Computed values

- Ca$_{2}$MgTe$_{2}$S in Immm: PBEsol (remark: doubtful: the cell and its end members may not have kept one structure) enthalpy of mixing ΔH$_{mix}$ from the Immm end members Ca$_{2}$MgS$_{3}$ and Ca$_{2}$MgTe$_{3}$ 42.77 meV/atom